Relaxed structures from a DFT study of S on Ge's site next to interstitial F in Ge (Fd-3m); at the measured lattice

They can include metastable forms, forms that only their symmetry keeps from distorting, and reference structures, such as a clean host or a free molecule. Many lattices were held, and may come from another functional. Learned potentials proposed many of the starting structures, and made any amorphous part.

A supercell with the defect (1 F, 215 Ge and 1 S atoms, charge -1), relaxed in r2SCAN:
217
Lattice="-16.9712 0.0001 0 -0.0001 16.9732 0 0 0 -16.9735" pbc="T T T"
Ge -16.277 0.71 -16.255
Ge -10.611 0.695 -16.266
Ge -4.946 0.689 -16.269
Ge -13.451 3.529 -16.27
Ge -7.778 3.521 -16.279
Ge -16.265 6.371 -16.255
Ge -10.613 6.353 -16.289
Ge -4.957 6.353 -16.282
Ge -13.396 9.183 -16.309
Ge -7.85 9.201 -16.33
Ge -2.117 9.184 -16.279
Ge -16.262 12.011 -16.268
Ge -10.616 12.026 -16.253
Ge -4.953 12.012 -16.254
Ge -7.775 14.839 -16.256
Ge -13.446 14.851 -16.254
Ge -2.135 3.555 -16.244
Ge -2.12 14.817 -16.242
Ge -6.473 7.747 -14.963
Ge -12.034 2.109 -14.859
Ge -6.363 2.104 -14.862
Ge -9.21 4.926 -14.876
Ge -12.007 7.772 -14.869
Ge -14.778 10.616 -14.915
Ge -3.541 10.574 -14.855
Ge -0.716 2.129 -14.839
Ge -14.844 4.954 -14.845
Ge -3.53 4.986 -14.82
Ge -0.689 7.807 -14.841
Ge -9.188 10.622 -14.849
Ge -12.023 13.449 -14.839
Ge -6.363 13.429 -14.837
Ge -0.724 13.373 -14.81
Ge -3.534 16.248 -14.845
Ge -14.868 16.258 -14.846
Ge -9.19 16.258 -14.85
Ge -5.112 9.185 -13.589
Ge -7.814 6.34 -13.46
Ge -16.159 9.212 -13.5
Ge -13.449 0.696 -13.437
Ge -7.773 0.69 -13.434
Ge -2.125 0.694 -13.429
Ge -16.27 3.546 -13.426
Ge -10.613 3.512 -13.448
Ge -4.957 3.521 -13.449
Ge -13.41 6.359 -13.44
Ge -2.099 6.417 -13.387
Ge -10.599 9.188 -13.449
Ge -13.431 12.022 -13.432
Ge -7.77 12.018 -13.412
Ge -2.161 11.955 -13.361
Ge -16.281 14.831 -13.431
Ge -4.939 14.832 -13.422
Ge -10.605 14.853 -13.425
Ge -3.915 7.598 -12.206
Ge -6.464 4.848 -12.053
Ge -14.857 2.113 -12.02
Ge -9.228 2.071 -12.032
Ge -3.545 2.111 -12.024
Ge -12.006 4.934 -12.03
Ge -0.693 4.964 -11.992
Ge -14.819 7.77 -12.033
Ge -9.189 7.777 -12.029
Ge -12.005 10.608 -12.028
Ge -6.334 10.619 -12.006
Ge -0.555 10.606 -12.037
Ge -14.868 13.421 -12.011
Ge -9.184 13.444 -12.016
Ge -3.57 13.405 -11.976
Ge -12.042 16.249 -12.021
Ge -6.359 16.251 -12.019
Ge -0.715 16.25 -12.013
S -1.257 8.607 -11.186
F -4.005 8.92 -10.916
Ge -16.263 0.688 -10.604
Ge -10.618 0.66 -10.604
Ge -4.95 0.692 -10.599
Ge -13.395 3.489 -10.617
Ge -7.845 3.473 -10.605
Ge -2.117 3.518 -10.612
Ge -5.1 6.218 -10.607
Ge -16.155 6.299 -10.591
Ge -10.598 6.354 -10.614
Ge -13.416 9.188 -10.611
Ge -7.76 9.182 -10.619
Ge -10.591 12.016 -10.607
Ge -13.444 14.833 -10.602
Ge -7.759 14.833 -10.592
Ge -2.122 14.829 -10.598
Ge -4.867 11.928 -10.505
Ge -16.268 12.048 -10.525
Ge -3.202 10.508 -9.323
Ge -11.994 2.099 -9.192
Ge -6.368 2.116 -9.198
Ge -0.704 2.106 -9.192
Ge -14.773 4.887 -9.185
Ge -3.539 4.944 -9.221
Ge -9.182 4.958 -9.187
Ge -12.003 7.776 -9.194
Ge -6.324 7.808 -9.184
Ge -0.546 7.758 -9.194
Ge -14.814 10.616 -9.185
Ge -9.169 10.603 -9.201
Ge -12.005 13.434 -9.195
Ge -6.327 13.407 -9.209
Ge -14.844 16.261 -9.181
Ge -9.176 16.256 -9.195
Ge -3.535 16.252 -9.185
Ge -0.746 13.441 -9.117
Ge -4.85 9.31 -7.875
Ge -13.436 0.713 -7.773
Ge -7.791 0.718 -7.773
Ge -2.127 0.701 -7.77
Ge -16.261 3.532 -7.787
Ge -4.956 3.545 -7.786
Ge -10.614 3.552 -7.779
Ge -13.429 6.369 -7.776
Ge -7.76 6.39 -7.789
Ge -2.152 6.432 -7.839
Ge -10.59 9.195 -7.783
Ge -16.268 9.274 -7.751
Ge -13.42 12.034 -7.765
Ge -7.759 12.022 -7.783
Ge -16.266 14.86 -7.762
Ge -10.598 14.852 -7.777
Ge -4.963 14.852 -7.766
Ge -2.227 12.076 -7.711
Ge -14.857 2.127 -6.357
Ge -9.199 2.14 -6.366
Ge -3.545 2.127 -6.372
Ge -12.019 4.965 -6.355
Ge -6.361 4.968 -6.373
Ge -0.721 4.986 -6.421
Ge -14.867 7.792 -6.38
Ge -9.178 7.786 -6.366
Ge -3.564 7.831 -6.401
Ge -12.004 10.61 -6.367
Ge -6.328 10.597 -6.401
Ge -0.743 10.683 -6.354
Ge -14.846 13.448 -6.352
Ge -9.182 13.431 -6.376
Ge -12.017 16.269 -6.366
Ge -6.374 16.278 -6.367
Ge -3.539 13.519 -6.291
Ge -0.705 16.277 -6.346
Ge -10.606 0.712 -4.952
Ge -13.441 3.542 -4.951
Ge -7.775 3.548 -4.96
Ge -2.121 3.553 -4.977
Ge -16.277 6.368 -4.967
Ge -10.598 6.377 -4.951
Ge -4.935 6.381 -4.97
Ge -13.444 9.2 -4.966
Ge -7.757 9.209 -4.97
Ge -2.121 9.2 -4.968
Ge -4.959 12.034 -4.956
Ge -7.78 14.848 -4.954
Ge -16.266 0.717 -4.935
Ge -4.955 0.712 -4.948
Ge -16.263 12.034 -4.933
Ge -10.593 12.024 -4.949
Ge -13.429 14.859 -4.939
Ge -2.124 14.906 -4.892
Ge -3.533 4.959 -3.553
Ge -12.039 7.782 -3.558
Ge -6.358 7.785 -3.554
Ge -0.712 7.789 -3.551
Ge -3.535 10.618 -3.552
Ge -12.028 2.122 -3.541
Ge -6.37 2.126 -3.546
Ge -0.714 2.139 -3.538
Ge -14.865 4.954 -3.547
Ge -9.188 4.956 -3.544
Ge -14.838 10.621 -3.535
Ge -9.173 10.608 -3.547
Ge -12.014 13.436 -3.534
Ge -6.369 13.435 -3.533
Ge -0.706 13.453 -3.523
Ge -14.85 16.274 -3.527
Ge -9.196 16.261 -3.542
Ge -3.539 16.308 -3.497
Ge -10.619 9.197 -2.167
Ge -13.439 0.711 -2.113
Ge -7.78 0.699 -2.129
Ge -2.125 0.735 -2.088
Ge -16.278 3.547 -2.118
Ge -10.61 3.535 -2.132
Ge -4.947 3.534 -2.138
Ge -13.447 6.362 -2.134
Ge -7.771 6.367 -2.137
Ge -2.121 6.368 -2.13
Ge -16.261 9.194 -2.137
Ge -4.95 9.2 -2.137
Ge -13.433 12.03 -2.109
Ge -7.783 12.027 -2.113
Ge -2.128 12.025 -2.123
Ge -10.608 14.849 -2.115
Ge -4.952 14.849 -2.118
Ge -16.267 14.863 -2.109
Ge -9.23 7.773 -0.76
Ge -14.868 2.121 -0.71
Ge -9.199 2.112 -0.718
Ge -3.541 2.144 -0.688
Ge -12.035 4.943 -0.72
Ge -6.363 4.942 -0.726
Ge -0.713 4.962 -0.698
Ge -14.852 7.779 -0.717
Ge -3.543 7.779 -0.721
Ge -11.994 10.611 -0.73
Ge -6.365 10.605 -0.714
Ge -0.704 10.607 -0.721
Ge -14.857 13.446 -0.7
Ge -9.198 13.436 -0.695
Ge -3.544 13.428 -0.701
Ge -12.03 16.26 -0.703
Ge -6.369 16.257 -0.708
Ge -0.714 16.261 -0.687
